DFT results

Crystal & Case & Theory & Result \\
\hline
aluminum antimonide (AlSb) & Sb-site B, in the q = -2 charge state & DFT-HSE06 & separation between the boron atom and each of its 4 nearest aluminum atoms 2.13 Å; B–Al stretching force constant for the 4 nearest Al neighbors 6.6 eV/Å² \\
aluminum nitride (AlN) & N-site B, in the q = -2 charge state & DFT-r2SCAN & separation between the boron atom and each of its 3 nearest aluminum atoms 1.93 Å; B–Al stretching force constant for the 3 nearest Al neighbors 14.7 eV/Å²; separation between boron and its 4th closest neighboring aluminum atom 1.99 Å; spring constant along the line from boron to the 4th closest aluminum atom 10.8 eV/Å²; separation between boron and its 5th closest neighboring aluminum atom 2.47 Å; spring constant along the line from boron to the 5th closest aluminum atom -1.8 eV/Å² \\
aluminum arsenide (AlAs) & B interstitial defect, in the q = +1 charge state & DFT-r2SCAN & distance from B to each of its 3rd to 4th closest Al neighbors 3.17 Å; radial force constant per pair for the 3rd to 4th shortest B–Al distances 0.6 eV/Å² \\